Calculated properties

formula; space group; system; functional; result
Mg6RhAu5; No. 65; -; r2SCAN meta-GGA; bulk modulus B 97 GPa
Zr4BiSb; No. 107; -; r2SCAN meta-GGA; resistivity–mean free path product along the worst axis 33.0 ×10⁻¹⁶ Ω m²
Nd2Bi; No. 139; -; r²SCAN+rVV10; "imaginary dielectric function ε_2 (interband only) at 0.5 eV 34; imaginary dielectric function ε_2 (interband only) at 0.75 eV 24; imaginary dielectric function ε_2 (interband only) at 1 eV 23; imaginary dielectric function ε_2 (interband only) at 1.25 eV 16; imaginary dielectric function ε_2 (interband only) at 1.5 eV 15; imaginary dielectric function ε_2 (interband only) at 2 eV 12"
Pd3Ga2; No. 166; -; r2SCAN meta-GGA; "avg. Bader vol. (Pd) 16.5 Å3; avg. Bader vol. (Ga) 11.9 Å3"
Rb2Hg3Se4; Ibam; -; HSE06 hybrid DFT; theoretical VBM–CBM gap 2.10 eV
RbFe2Cl6; No. 5; -; r²SCAN+U+rVV10; "E_above_hull 95 meV per atom; crystallographic density D_x 2.46 g/cm3"
Sr3Mg2Sn9; Immm; -; r2SCAN meta-GGA; "CIELAB lightness L* 84; color coordinate a* 0.00; CIE b* 0.00; CIELAB chroma 1"
Sc2ZrNi9; P63/mmc; -; r2SCAN meta-GGA; "mean net atomic charge of Sc from Bader analysis 1.53 e; mean net atomic charge of Zr from Bader analysis 1.68 e; mean net atomic charge of Ni from Bader analysis -0.53 e"
Cs2ReBr5Cl; No. 107; -; HSE06 hybrid DFT; theoretical minimum direct band gap 2.91 eV
Rh3Pt4Zn2; No. 12; -; r2SCAN meta-GGA; net magnetic moment μ 0.06 μB per atom
CaPtPb; Pnma; -; r2SCAN meta-GGA; "shear modulus μ 20.7 GPa; Young modulus 56.8 GPa; Poisson coefficient 0.37; crystallographic density D_x 10.4 g/cm3; B 70.0 GPa; universal anisotropy index (5G_V/G_R + K_V/K_R − 6) 0.62"
Mg2Ir2Sn; Immm; -; r2SCAN meta-GGA; resistivity–mean free path product along the worst axis 17.9 ×10⁻¹⁶ Ω m²
FrIrO3; No. 194; 193Ir Mössbauer spectrum; r2SCAN meta-GGA; Ir Mössbauer isomer shift with respect to iridium metal 0.06 mm/s
MnSbO4; Pbcn; -; r²SCAN+U; atomic volume 11.1 Å³/atom
Y3Ga2Si3; Cmcm; -; r2SCAN meta-GGA; "shortest Si–Si distance 2.30 Å; shortest Ga–Si distance 2.40 Å; shortest Y–Si distance 2.91 Å; shortest Y–Ga distance 2.94 Å"
TiMoFe4; No. 216; -; r2SCAN meta-GGA; "imaginary dielectric function ε_2 (interband only) at 0.5 eV 36; imaginary dielectric function ε_2 (interband only) at 0.75 eV 63; imaginary dielectric function ε_2 (interband only) at 1 eV 73; imaginary dielectric function ε_2 (interband only) at 1.25 eV 44; imaginary dielectric function ε_2 (interband only) at 1.5 eV 35; imaginary dielectric function ε_2 (interband only) at 2 eV 31"